First-principles data

According to DFT (PBEsol), rhombohedral RbClF₆ (space group R3̄, #148) has a V/N of 15.7 Å^3/atom. According to GFN1-xTB (tight binding), monoclinic PbSnSi₄Ge₆ (space group C2, #5) has a V/N of 25.0 Å^3/atom. At the rigid-ion Morse (force field) level, Ba6Sc3AlO12 (space group Amm2) shows a V/N of 16.4 Å^3/atom. According to PET-MAD-S 1.6 (machine-learned potential), zinc-blende MgSe (space group F4̄3m, #216) has a V/N of 26.4 Å^3/atom. According to r2SCAN meta-GGA, monoclinic Ti₄Sb₄Te₃Se (space group C2, #5) has a V/N of 22.9 Å^3/atom. According to HSE06 hybrid DFT, orthorhombic ZnCd₂SeTe₂ (space group Cmc2₁, #36) has a V/N of 30.8 Å^3/atom. At the r2SCAN meta-GGA level, monoclinic Sc₄Ni₃In intermetallic (space group C2/m, #12) shows a V/N of 17.3 Å^3/atom. At the DFT (PBEsol) level, trigonal Sc₆Ag₅AuAl₆ intermetallic (space group P3, #143) shows a V/N of 18.2 Å^3/atom. According to HSE06 hybrid DFT, monoclinic Cu₃Ag₄AuAl intermetallic (space group Cm, #8) has a V/N of 15.5 Å^3/atom. At the PET-OMAD-S (machine-learned potential) level, monoclinic NbMo₄CuAl₂ intermetallic (space group Pm, #6) shows a V/N of 15.0 Å^3/atom. At the r2SCAN meta-GGA level, Heusler GaRu₂V shows a V/N of 13.3 Å^3/atom. At the DFT (PBEsol) level, tetragonal Ta₃VPd₄ intermetallic (space group I4mm, #107) shows a V/N of 15.6 Å^3/atom.